Simulation summary

## S segregant at the Ta-terminated Cu(111)/WC-type TaN(0001) coincidence interface, solute coverage 1 atom per 0.66 nm², 4:3 coincidence cell, 30° rotation, TaN strained -0.6% and -0.6%
DFT (r2SCAN) results
remark: not checked against measurements; an idealized interface, with no sites tried inside the TaN; the host has moments that may be an artifact; the conductor would break within itself first
solute segregation energy to the free TaN fracture surface relative to a substitutional site in bulk Cu (negative if bound): -4.69 eV

## Cl at the Σ5 (210)[001] symmetric tilt grain boundary in fcc Cu, one solute atom per 0.86 nm²
DFT (r2SCAN) results
remark: not checked against measurements
E(solute at its most stable site on either fracture surface) − E(solute on a substitutional site in bulk Cu): -4.16 eV

## Bi segregant at the O-terminated Cu(111)/α-Al$_2$O$_3$(0001) coincidence interface, solute coverage 1 atom per 0.72 nm², 13:4 coincidence cell, 13.9° rotation, Al$_2$O$_3$ strained -4.2% and -4.2%
DFT (r2SCAN) results
remark: not checked against measurements; an idealized interface, with no sites tried inside the Al2O3; the host has moments that may be an artifact; the fracture surfaces are metastable; the conductor would break within itself first; the bare oxygen-rich face may have a lower form
ΔE$_{seg}$ (free surface) for a solute moving from a bulk Cu substitutional site onto the Cu fracture surface, negative if bound: -3.66 eV

## Pt solute atom at a CSL interface of Cu(111) and Ru(0001), one solute atom per 0.72 nm², with Ru strained -2.7% and -2.7% to fit a 13:12 surface-cell match at 16.1° rotation
DFT (r2SCAN) results
remark: not checked against measurements; an idealized interface, with no sites tried inside the Ru; the conductor would break within itself first
ΔE$_{seg}$ (free surface) for a solute moving from a bulk Cu substitutional site onto the Cu fracture surface, negative if bound: -0.17 eV

## Mn at the Cu(001)/TiN(001) coincidence interface, solute coverage 1 atom per 0.83 nm², 13:9 coincidence cell, 33.7° rotation, TiN strained 1.5% and 1.5%
DFT (r2SCAN) results
remark: not checked against measurements; an idealized interface, with no sites tried inside the TiN
solute segregation energy to the free TiN fracture surface relative to a substitutional site in bulk Cu (negative if bound): 1.83 eV

## Cu(111)/bcc Ta(110) CSL heterointerface containing Zr, one solute atom per 0.78 nm², with Ta strained 3.1% and -2.7% to fit a 14:10 surface-cell match at 10.2° rotation
DFT (r2SCAN) results
remark: not checked against measurements; an idealized interface, with no sites tried inside the Ta; the conductor would break within itself first
ΔE$_{seg}$ (free surface) for a solute moving from a bulk Cu substitutional site onto the Cu fracture surface, negative if bound: -0.35 eV

## Ag-segregated Cu(111)/wz-AlN(0001) coincidence interface, Al-terminated, solute coverage 1 atom per 0.72 nm², 13:9 coincidence cell, 13.9° rotation, AlN strained -2.2% and -2.2%
DFT (r2SCAN) results
remark: not checked against measurements; an idealized interface, with no sites tried inside the AlN; the conductor would break within itself first
ΔE$_{seg}$ (free surface) for a solute moving from a bulk Cu substitutional site onto the Cu fracture surface, negative if bound: -0.58 eV

## Zn at the Cu(111)/Ta$_2$N(0001) coincidence interface (trigonal Ta$_2$N, Ta-terminated), solute coverage 1 atom per 0.72 nm², 13:9 coincidence cell, 13.9° rotation, Ta$_2$N strained -1.2% and -1.2%
DFT (r2SCAN) results
remark: not checked against measurements; an idealized interface, with no sites tried inside the Ta2N; the conductor would break within itself first
ΔE$_{seg}$ (free surface) for a solute moving from a bulk Cu substitutional site onto the Cu fracture surface, negative if bound: -0.24 eV